Simulation summary

| Compound | Symmetry | System | Method | Remark | Result |
|---|---|---|---|---|---|
| a-In-Ga-O (cation ratio In:Ga = 2:1) | - | In atom (bonded to 6 O at 2.08 to 2.42 Å), sample 8, generated by quenching, no defect introduced | LAK on r2SCAN geometries | such values missed their lab check, which had only other elements; a learned potential made the glass | indium-115 quadrupolar coupling C_Q 292 MHz |
| amorphous In-Ga-Zn-O (In:Ga:Zn = 3:1:1) | - | In atom (bonded to 5 O; to 6 O without the defect; 3.96 Å from the defect) at interstitial H (charge -1; as a hydroxyl; nearest metals Ga at 2.6 Å, Ga at 2.7 Å, In at 2.7 Å, In at 2.8 Å and In at 3.2 Å) | r2SCAN | not checked against measurements; a learned potential made the glass; metals trap two of the electrons, and in HSE06 such forms are almost never as stable as charge +1; without the cell's charged background, about 0.2 eV higher per unit of positive charge; with the core hole its sign may differ | In 1s XPS binding energy shift (initial-state approximation) referenced to the mean of all In sites in the defect-free film 0.19 eV; change in the atom's initial-state In 1s binding energy on introducing the defect 0.42 eV |
| InAl3As4 | P-43m | N on As's site, an ordered alloy, with the pure elements as reservoirs | rev-vdW-DF2 with HSE06 band edges | not checked against measurements | defect formation energy at mid-gap 0.00 eV; most stable charge state with the Fermi level at midgap 0.00 e |
| ferroelectric orthorhombic hafnium oxide | - | pair made of silicon on the hafnium site and an oxygen interstitial (Si_{Hf}–O_{i}), charge +1, spin 1/2, about C1 symmetry, nucleus: O with 4 Hf at 2.10 to 2.27 Å, 3.47 Å from the atom with the most spin | HSE06 | the electron may be partly the host's own | oxygen-17 hyperfine interaction tensor eigenvalue closest to zero -3.25 MHz; intermediate-magnitude principal value of the ¹⁷O hyperfine tensor -3.29 MHz; principal component of A(¹⁷O) with the largest absolute value -18.2 MHz; core-polarization contribution to the ¹⁷O isotropic hyperfine coupling constant 3.98 MHz |
| aqueous-phase scission of the germanium–oxygen bond in Ge(OH)-OGeOH (a molecular model for GeO) by H3PO4 | - | 3 additional explicit water molecules, 1 M etchant, associative mechanism | PBE0-D3(BJ)/SMD//B3LYP-D4 | this method missed its lab check; in ωB97M-V/SMD it lies below a neighboring minimum, so is no barrier from that side | ΔG(separated reactants → TS2) at 25 °C (H transfer) -27.2 kJ/mol |
| antipolar orthorhombic (Pbca) ZrO2 with S on 3.12% of the anion sites | - | unstrained Zr32O62S2 supercell | HSE06 on r2SCAN+rVV10 geometries | not checked against measurements | theoretical band gap Eg (counting any defect levels) 4.39 eV |
| alpha-Al2O3 | R-3c | Ag on Al's site, net spin 0 μB at charge +2 and 1 μB at charge +1 | HSE06 | - | E(+1/+2) - E_VBM 0.77 eV; E_CBM - E(+1/+2) 7.34 eV |
| reaction Ni(acac)2* → Ni(acac)* + acac* on Ni/Si-terminated NiSi(111) precovered with 3.9 I per nm² | - | 1.54 nm² cell, acac: acetylacetonate | RPBE//rev-vdW-DF2 | no saddle, and the path may rise further; DFT didn't follow the whole path | highest energy on the proposed pathway, relative to the vapour-phase reactant 1.82 eV |
| TaP | I41md | free-standing 0.57 nm thick (001) film, 4 atomic layers, unlike faces with the top one Ta-terminated, with 9 O atoms/nm² adsorbed in an ordered layer on the top face, 300 K, current along the less conductive in-plane <100> axis | PBEsol on rescaled r2SCAN geometries | not checked against measurements | ballistic electrical conductance per unit width with a rigid -0.2 eV shift of the Fermi level 3.11 G₀/nm; ballistic electrical conductance per unit width with a rigid -0.1 eV shift of the Fermi level 2.94 G₀/nm; ballistic electrical conductance per unit width with a rigid +0.1 eV shift of the Fermi level 3.14 G₀/nm; ballistic electrical conductance per unit width with a rigid +0.2 eV shift of the Fermi level 3.27 G₀/nm |
| breaking of the Si-O bond in a cluster model of SiO2, Si(OH)2F-OSiH3, on reaction with HF2⁻ in the aqueous phase | - | 1 further explicit water, etchant at 1 mol/L, associative path | DLPNO-CCSD(T)/CBS//B3LYP-D4 plus ωB97M-V/SMD solvation | this method missed its lab check; with so few waters the barrier may be far off | ΔG‡ at 25 °C (maximum rise in G from the reactants or any prior minimum) 34.0 kJ/mol; log10 of the Eyring rate constant per bond (s⁻¹) at 25 °C and 1 M etchant 6.8 |
| germanium (Ge) | - | gold substitutional (AuGe), at the measured lattice, charge 0, spin 1/2, about Cs symmetry, nucleus: Ge with 4 Ge at 2.45 Å, 4.0 Å from the atom with the most spin, mean of 2 alike | DD-PBE0 on HSE06 geometries | sensitive to the k-mesh; rough, as it's sensitive to the k-mesh; the isotropic part lacks core polarization | isotropic ⁷³Ge hyperfine constant -6.08 MHz; anisotropic ⁷³Ge hyperfine coupling constant b (A∥ = a + 2b) -2.04 MHz |
| reaction MoH2Cp2* → MoH2(cyclo[CCHCHCHCH])(Cp)* + H* on Mo(110) | - | - | r2SCAN+rVV10//rev-vdW-DF2 | the same calculation in rev-vdW-DF2 missed its lab check; it probably has a faster way to split | transition-state energy referenced to the vapor-phase reactant -4.05 eV |
| SiH2CH3 on the Si-terminated RhSi(011) surface (MnP type, axes b < a < c) with a precoverage of 8.8 Cl per nm² | - | A = 1.58 nm² | rev-vdW-DF2 | this method missed its lab check on clean surfaces | formation energy referenced to gas-phase CH4, SiH4 and H2 -0.58 eV; coverage-induced change in adsorption energy from the clean surface (positive if weaker) 0.45 eV |
| F-for-O substitution in amorphous In-Zn oxide with 2 In to every 1 Zn | - | O position with first-shell Zn at 1.89, 1.98 Å and In at 2.15, 2.18 Å in the undefected host, EF at the CB minimum, (1/2)F2 and (1/2)O2 as energy references | HSE06 (relaxed in HSE06) | a learned potential made the glass; not checked against measurements; one site in one model; includes a lasting rearrangement of the glass | formation energy at charge +1 -1.45 eV |
| aqueous cleavage of the Si-O bond of Si-OH at a bridgehead of the cage Si(OSiH2O)3SiH (a cluster model of SiO2) by acid hydrolysis with H3O⁺ | - | 3 additional explicit water molecules, 1 M etchant, associative mechanism | ωB97M-V/C-PCM//B3LYP-D4 | this method missed its lab check; probably too high, as the hydronium must stay beside the bond | ΔG‡ at 25 °C (maximum rise in G from the reactants or any prior minimum) 87.4 kJ/mol; log10 of the Eyring rate constant per bond (s⁻¹) at 25 °C and 1 M etchant -2.5 |
| zinc-blende Si0.5Ge0.5 | F-43m | pair made of boron on the silicon site and antimony on the silicon site (BSi–SbSi), an ordered alloy, charge 0, Cs symmetry, atom: the defect's B, with 4 Ge as neighbours | r2SCAN | - | ωE (stiffest axis, all other atoms clamped) 543 cm^-1; single-atom vibrational frequency along the axis of intermediate stiffness with all other atoms frozen 528 cm^-1; Einstein wavenumber along the softest principal axis (all other atoms fixed) 524 cm^-1 |